Calculated properties

Formula & System & Theory & Remark & Result \\
\hline
pair of neutral Mg and I atoms in vacuum & lowest electronic state found, classical scattering, repulsive part of the potential, vs. center-of-mass energy & scalar-relativistic Hartree-Fock & not checked against measurements & momentum-transfer cross section (at 100 eV) 4.04 Å²; momentum-transfer cross section (at 300 eV) 2.35 Å²; momentum-transfer cross section (at 1000 eV) 1.18 Å²; momentum-transfer cross section (at 3000 eV) 0.552 Å² \\
P substituting for B in free-standing single-layer h-BN & - & dielectric-dependent range-separated hybrid r2SCAN & such values missed their lab check & transition level above valence band (+1/0) 1.83 eV; transition level relative to the vacuum level (+1/0) -6.02 eV \\
oxo-transfer reaction CuCl + N2O → CuOCl + N2 in the gas phase & - & PW6B95-D3(BJ)//ωB97X-D3(BJ) & the same calculation in ωB97M-V missed its lab check on activation energies & transition-state enthalpy at 298 K (relative to the separated reactants, triplet path, step 2 of 2) 147.1 kJ/mol \\
gas-phase reaction In(iPr)Cl2 → InHCl2 + propene & - & transition-state theory on ωB97M(2)//PBE0-D3(BJ) & not checked against measurements & log10 of the high-pressure rate constant in s⁻¹ (200 °C) -10.2; log10 of the high-pressure rate constant in s⁻¹ (300 °C) -6.1; log10 of the high-pressure rate constant in s⁻¹ (400 °C) -3.2 \\